First-principles data

When Be$_{2}$Si$_{2}$PBi$_{3}$ [C2, No. 5] is calculated with PBEsol, the Debye temperature Θ$_{D}$ from the average sound velocity is 278.4 K.
When BeCdSe$_{2}$ [I-42d, No. 122] is calculated with r2SCAN, the Debye temperature Θ$_{D}$ from the average sound velocity is 281.9 K.
When KBiSe2 [R3m] is calculated with PBEsol, the Debye temperature Θ$_{D}$ from the average sound velocity is 194.8 K.
When InGaAl3P5 [Imm2] is calculated with GFN1-xTB (tight binding), the Debye temperature Θ$_{D}$ from the average sound velocity is 391.0 K.
We ran PBEsol on ZnMg$_{3}$S$_{2}$Te$_{2}$ [Pmm2, No. 25] and found that its Debye temperature Θ$_{D}$ from the average sound velocity is 233.6 K.
When InKH$_{2}$ [Cmcm, No. 63] is calculated with MACE-MPA-0 (machine-learned potential), the Debye temperature Θ$_{D}$ from the average sound velocity is 202.9 K.
We ran HSE06 on ZnHfMg [I4mm, No. 107] and found that its Debye temperature Θ$_{D}$ from the average sound velocity is 295.3 K.
We ran LDA on LiAgAl2Te4 [I-4] and found that its Debye temperature Θ$_{D}$ from the average sound velocity is 193.3 K.
When Al$_{2}$Ga$_{3}$InP$_{6}$ [Pmm2, No. 25] is calculated with GFN1-xTB (tight binding), the Debye temperature Θ$_{D}$ from the average sound velocity is 380.7 K.
When Sc$_{4}$Sb$_{3}$S [Cmmm, No. 65] is calculated with PBEsol, the Debye temperature Θ$_{D}$ from the average sound velocity is 338.2 K.
When AlZn$_{2}$Y [R-3m, No. 166] is calculated with PBEsol, the Debye temperature Θ$_{D}$ from the average sound velocity is 342.4 K.
When Zn$_{3}$MgSe$_{4}$ [P3m1, No. 156] is calculated with PBEsol, the Debye temperature Θ$_{D}$ from the average sound velocity is 258.1 K.
When Pb$_{4}$Se$_{2}$STe [Cmmm, No. 65] is calculated with MACE-MPA-0 (machine-learned potential), the Debye temperature Θ$_{D}$ from the average sound velocity is 177.4 K.
When La3YIn2Se3S3 [Cm] is calculated with PBEsol, the Debye temperature Θ$_{D}$ from the average sound velocity is 184.4 K.
We ran HSE06 on InAuNiPd [Pmmm, No. 47] and found that its Debye temperature Θ$_{D}$ from the average sound velocity is 292.3 K.
We ran HSE12s on MgMnNi4Au2N2 [I4/mmm] (remark: not the ground state; doubtful) and found that its Debye temperature Θ$_{D}$ from the average sound velocity is 359.4 K.
We ran PBEsol on AlCoPtTa [P4mm, No. 99] and found that its Debye temperature Θ$_{D}$ from the average sound velocity is 389.9 K.
We ran PBEsol on AuRb$_{2}$Cl [Cmcm, No. 63] and found that its Debye temperature Θ$_{D}$ from the average sound velocity is 129.1 K.
We ran PBEsol on NiRhMo$_{2}$ [P4/mmm, No. 123] and found that its Debye temperature Θ$_{D}$ from the average sound velocity is 475.7 K.
When LuCaTeSe [R3m, No. 160] is calculated with PBEsol, the Debye temperature Θ$_{D}$ from the average sound velocity is 259.6 K.
We ran PBEsol on ZnHfAl [I4mm, No. 107] and found that its Debye temperature Θ$_{D}$ from the average sound velocity is 294.1 K.
When CsYMgSe3 [Cmcm] is calculated with PET-OMAD-S (machine-learned potential), the Debye temperature Θ$_{D}$ from the average sound velocity is 193.7 K.
When Hf$_{2}$Lu$_{2}$O$_{5}$Se$_{2}$ [I4/mmm, No. 139] is calculated with PBEsol, the Debye temperature Θ$_{D}$ from the average sound velocity is 329.0 K.
We ran PBEsol on V$_{2}$TaC [Cmcm, No. 63] and found that its Debye temperature Θ$_{D}$ from the average sound velocity is 574.0 K.